DFT results

Within DFT (r2SCAN), the (0001) surface plane of Sc2RuZn3 (space group R-3m) (Sc-terminated, with Ru beneath and, on the other side, terminated by 3 Zn, with Sc beneath) is found to have an average surface energy of 1.76 J/m² and a directionally averaged mean tensile surface stress f of 1.8 N/m.
Within r2SCAN with HSE06 band edges, B(O) in cubic Dy2O3 (growth conditions most conducive to defect formation) (remark: further charges may be stable) is found to have an E_form at the VBM (q = +3) of -7.79 eV, an E_form at the VBM (q = +2) of -4.33 eV, an E_form at the VBM (q = +1) of -0.04 eV, an E_form at the VBM (q = 0) of 3.81 eV, an E_form at the VBM (q = -1) of 8.18 eV and an E_form at the VBM (q = -2) of 13.38 eV.
The (1 1 0) surface plane of Ca3Cu2O5 (space group Immm) (terminated by a half layer of O, with Ca3Cu2O3 beneath, from the bulk band edges) was studied in DFT (r2SCAN), where its valence band maximum below the vacuum level equals 4.86 eV.
Within DFT (r2SCAN), the Ge(Y)–O(i) pair in bixbyite Y2O3 is found to have an E(2+/1+) - E_VBM of 0.02 eV.
The (0 0 1) surface plane of Ba3P2 (space group I-42d) (terminated by 2 Ba, with 2 P beneath, from the bulk band edges) was studied in r2SCAN+rVV10, where its electron affinity equals 2.49 eV.
The (10-10) surface plane of TbPt2Sn (space group P63/mmc) (terminated by 2 Sn, with TbPt2 beneath and, on the other side, TbPt2-terminated, with TbPt2 beneath) was studied in DFT (r2SCAN), where its average surface energy equals 1.42 J/m² and its directionally averaged mean tensile surface stress f equals 1.5 N/m.
F on O's site in Li2Ti6O13 (space group C2/m) (site 4i at 0.16 0 0.9) was studied in r2SCAN with HSE06 band edges (remark: further charges may be stable), where its E(1+/0) - E_VBM equals 3.87 eV and its E_CBM - E(1+/0) equals 0.76 eV.
Be(B) in RbZn2(BO3)Cl2 (space group R32) was studied in r2SCAN with HSE06 band edges (remark: further charges may be stable), where its E(0/1-) - E_VBM equals 2.10 eV and its E_CBM - E(0/1-) equals 3.50 eV.
Within hybrid DFT (HSE06), the Ga(Si)–Na(i) pair in alpha-quartz SiO2 (space group P3221) (remark: the host may rearrange around Ga_Si–Na_i(-2); Ga_Si–Na_i(-2) may not be converged; some electrons of Ga_Si–Na_i(-2) may be the host's own) is found to have a metastable E(1-/2-) - E_VBM of 4.31 eV and a metastable E_CBM - E(1-/2-) of 3.47 eV.
The (0 0 1) surface plane of low-temperature V3O5 (terminated by 2 O, with 2 V, O, O, 2 V, O, O, 2 V, 2 O, 2 O, 2 O, 2 V and 2 O beneath, from the bulk band edges) was studied in r2SCAN+U, where its valence band maximum below the vacuum level equals 4.75 eV.
Within r2SCAN with HSE06 band edges, Zn(Y) in Y2ZnS4 (space group Pnma) (4a site (0, 0, 0), most favorable growth conditions for the defect) is found to have an E_form (EF at midgap) of 0.96 eV.
A random solid solution of InAlAs (11.1% In) (space group F-43m) was studied in r2SCAN+rVV10, where its atomic volume equals 23.2 Å^3/atom.
Within DFT (r2SCAN), the (1 0 0) surface plane of HgP2 (space group Pna21) (Hg-terminated, with P beneath) is found to have a directionally averaged tensile surface stress of -0.3 N/m.
The (0 0 1) surface plane of Ru2Zn3Sn2 (space group Pnma) (Sn-terminated, with Zn beneath) was studied in DFT (r2SCAN), where its directionally averaged tensile surface stress equals 1.4 N/m.
Te(Cd) in defect chalcopyrite CdAl2Te4 was studied in r2SCAN+rVV10 with HSE06 band edges (remark: further charges may be stable), where its number of unpaired electrons (q = +2) equals 0.00, its number of unpaired electrons (q = +1) equals 1, its number of unpaired electrons (q = 0) equals 0.00 and its number of unpaired electrons (q = -2) equals 0.00.
The (1 0 0) surface plane of Ga(SO4)F (space group P-1) (terminated by a half layer of O, with S, a half layer of O and O beneath, from the bulk band edges) was studied in hybrid DFT (HSE06), where its electron affinity equals 4.93 eV.
Be(B) in Cd2B2O5 (space group P-1) (atomic position 2i: 0.32, 0.87, 0.18) was studied in r2SCAN with HSE06 band edges, where its E(0/1-) - E_VBM equals 1.49 eV and its E_CBM - E(0/1-) equals 2.87 eV.
Within r2SCAN+rVV10 with HSE06 band edges, H(i) in SnO (space group Pmn21) is found to have a PL FWHM (300 K, hole capture, initial charge -1) of 0.40 eV.
Within r2SCAN with HSE06 band edges, Ho on Ag's site in AgCuIn2S4 (space group I-42m) (in the growth that favours it most) (remark: further charges may be stable) is found to have an E_form (EF at midgap) of 1.54 eV.
Within r2SCAN with HSE06 band edges, Cl on O's site in Au3ScO6 (space group P-1) (site 2i at 0.24 0.69 0.15) is found to have a PL FWHM (300 K, hole capture, initial charge 0) of 0.36 eV.
The (0 0 1) surface plane of HfNiCuSi2 (space group I-4m2) (terminated by a half layer of Si, with NiCu beneath) was studied in DFT (r2SCAN), where its work function φ equals 4.81 eV.
HfFe2Si2 (space group Pbcm) was studied in DFT (r2SCAN), where its dNN(Fe–Si) equals 2.28 Å and its dNN(Hf–Si) equals 2.71 Å.
The (1 0 0) surface plane of La4PtTe2S (space group P2/m) (La-terminated, with PtTe beneath and, on the other side, La-terminated, with TeS beneath) was studied in r2SCAN+rVV10, where its average surface energy equals 1.28 J/m² and its directionally averaged mean tensile surface stress f equals 0.3 N/m.
Within r2SCAN+rVV10, the (1 0 0) surface plane of Ba2GaSnAs (space group P21/m) (As-terminated, with Ba beneath) is found to have a work function φ of 2.92 eV.